rhombohedral KNbO₃ (space group #160) by HSE06 -> calculated band gap Eg 3.68 eV